We ran r2SCAN ΔSCF on r2SCAN+rVV10 geometries on an I atom (in I2Ti; bonded to Ti; accepting an H bond from O; one of 2 alike) of the adsorbed product of the step O-H* + O-TiI3* → (O)2TiI2* + HI (earlier: TiI4 binds at O-H and loses I as HI) on hydroxylated anatase TiO2(001), with 4.7 terminal OH per nm² (coverage 0.78 per nm²) (remark: its lab check passed, but had no case like this; the real surface's full reconstruction is left out; the product may have lower forms) and found that its core-level I 3d5/2 binding energy (from the vacuum level of the adsorbate-free surface, calibrated to one measured line) is 625.05 eV. We ran r2SCAN ΔSCF on r2SCAN+rVV10 geometries on an I atom (bonded to Hf, and to Ta of the surface; one of 4 alike) of intact adsorbed HfI4 on clean cubic TaN(100) in a distorted geometry (at a coverage of 0.65/nm²) (remark: its lab check passed, but had no case like this; the thin slab distorts; the surface is metastable, as it has a lower form; the slab is probably too thin, so it may be 0.4 eV off) and found that its core-level I 3d5/2 binding energy (from the Fermi level, calibrated to one measured line) is 620.45 eV. We ran r2SCAN ΔSCF on r2SCAN+rVV10 geometries on an I atom (in HfI2; bonded to Hf, and to Ni of the surface; one of 2 alike) of reacted HfI4 (split into HfI2 (on Ni and Si), I (on Ni) and I (on Si)) on bare NiSi(010), in the setting Pnma, whose b is the shortest axis (coverage 0.89 per nm²) (remark: its lab check passed, but had no case like this; the thin slab distorts; the surface is metastable, as it has a lower form; other products may be lower) and found that its core-level I 3d5/2 binding energy (from the Fermi level, calibrated to one measured line) is 619.30 eV. We ran HSE06 ΔSCF on r2SCAN+rVV10 geometries on an I atom (bonded to Hf) of intact adsorbed HfI4 on clean m-ZrO2(-111) (at a coverage of 0.75/nm²) (remark: its lab check passed, but had no case like this) and found that its core-level I 3d5/2 binding energy (from the vacuum level of the adsorbate-free surface, calibrated to one measured line) is 623.94 eV.